Simulation summary

TaMoSi (10-10) [P-62m] (film thickness 17.9 Å) was studied in DFT-r2SCAN, where its electronic DOS in a window of about ±0.2 eV centered on the Fermi energy equals 0.437 states/eV per atom.
Within DFT-HSE06, a (110) film of Zr3Ag5 (about 7 Å thick, with Au for the outermost Ag) is found to have an electronic DOS in a window of about ±0.2 eV centered on the Fermi energy of 0.427 states/eV per atom.